EuCu$_{4}$As$_{2}$ in #166 was studied in r2SCAN, where its density equals 8.14 g/cm³, its energy above competing phases equals 24 meV/atom, its cohesive energy equals 3.80 eV/atom and its states at Fermi level equals 0.33 per eV per atom. K$_{2}$PtAs$_{2}$ in #63 was studied in r2SCAN+rVV10, where its density equals 5.15 g/cm³, its energy above competing phases equals 8 meV/atom and its cohesive energy equals 3.41 eV/atom. Within r2SCAN, RhCu6Au in Fm-3m is found to have a density of 11.25 g/cm³, a cohesive energy of 4.04 eV/atom and a states at Fermi level of 0.441 per eV per atom. Pd$_{3}$PtSe in #63 was studied in r2SCAN, where its density equals 11.24 g/cm³, its energy above competing phases equals 54 meV/atom, its cohesive energy equals 4.23 eV/atom and its states at Fermi level equals 0.96 per eV per atom. Within r2SCAN, TiPdGe in #62 is found to have a density of 8.12 g/cm³, an energy above competing phases of -77 meV/atom, a cohesive energy of 4.96 eV/atom and a states at Fermi level of 0.11 per eV per atom. Within r2SCAN, Rh$_{4}$Ir$_{2}$P in #123 is found to have a density of 13.99 g/cm³, an energy above competing phases of 152 meV/atom, a cohesive energy of 5.85 eV/atom and a states at Fermi level of 1.10 per eV per atom. ThCr2Si2-type BaCo$_{2}$As$_{2}$ in #139 (non-spin-polarized) was studied in r2SCAN, where its density equals 6.98 g/cm³, its cohesive energy equals 4.05 eV/atom and its states at Fermi level equals 0.956 per eV per atom. Within r2SCAN, TaAsSeS in #166 is found to have a density of 6.50 g/cm³, a cohesive energy of 4.87 eV/atom and a states at Fermi level of 0.398 per eV per atom. VPd$_{6}$Pt$_{3}$ in #6 was studied in r2SCAN, where its density equals 14.29 g/cm³, its cohesive energy equals 4.85 eV/atom and its states at Fermi level equals 1.113 per eV per atom. CaCuAs in P63/mmc was studied in r2SCAN+rVV10, where its density equals 5.05 g/cm³, its energy above competing phases equals -86 meV/atom and its cohesive energy equals 4.08 eV/atom. Cs$_{5}$PtTe in #160 was studied in rev-vdW-DF2, where its density equals 4.08 g/cm³ and its states at Fermi level equals 0.294 per eV per atom. Ca$_{2}$Ni$_{4}$Al$_{9}$Si$_{5}$ in #164 was studied in r2SCAN, where its density equals 3.41 g/cm³, its energy above competing phases equals 34 meV/atom, its cohesive energy equals 4.38 eV/atom and its states at Fermi level equals 0.13 per eV per atom. ThNI in #129 was studied in vdW-DF3-opt2, where its density equals 8.03 g/cm³ and its energy above competing phases equals -340 meV/atom. Within r2SCAN+D4, BiAsO4 in I41/amd is found to have a density of 6.82 g/cm³. As measured, BiAsO4 (monoclinic, P21/c) has a density of 7.14 g/cm³ (298 K). Within r2SCAN, Ti$_{4}$N$_{5}$ in #2 is found to have a density of 4.71 g/cm³, a cohesive energy of 6.46 eV/atom and a states at Fermi level of 0.21 per eV per atom. SrMnO$_{4}$(NO$_{3}$) in #160 was studied in r2SCAN+rVV10, where its density equals 2.70 g/cm³, its energy above competing phases equals 96 meV/atom and its cohesive energy equals 4.47 eV/atom. Within r2SCAN, ScRh3V4O16 in C2/m is found to have a density of 4.62 g/cm³ and a cohesive energy of 5.69 eV/atom. Tl$_{2}$HfS$_{3}$ in #11 was studied in r2SCAN+rVV10, where its density equals 7.54 g/cm³, its energy above competing phases equals -13 meV/atom and its cohesive energy equals 4.61 eV/atom. Within r2SCAN+rVV10, RbKZrO3 in C2/c is found to have a density of 3.85 g/cm³, an energy above competing phases of 22 meV/atom and a cohesive energy of 5.42 eV/atom. Within LDA, LaNiGe2Si in I4mm is found to have a density of 7.13 g/cm³ and a states at Fermi level of 0.23 per eV per atom. Within r2SCAN, Y2ZrNi2 in R-3 is found to have a density of 6.12 g/cm³, an energy above competing phases of 59 meV/atom, a cohesive energy of 4.93 eV/atom and a states at Fermi level of 1.06 per eV per atom. Within r2SCAN+rVV10, BSe in #166 is found to have a density of 4.59 g/cm³, an energy above competing phases of -98 meV/atom and a cohesive energy of 4.73 eV/atom. Within r2SCAN, Li$_{2}$PtAl in #216 is found to have a density of 7.21 g/cm³, an energy above competing phases of -18 meV/atom, a cohesive energy of 3.83 eV/atom and a states at Fermi level of 0.33 per eV per atom. Within r2SCAN, HfTiN2 in P63/mmc is found to have a density of 10.03 g/cm³, an energy above competing phases of 54 meV/atom, a cohesive energy of 7.03 eV/atom and a states at Fermi level of 0.26 per eV per atom.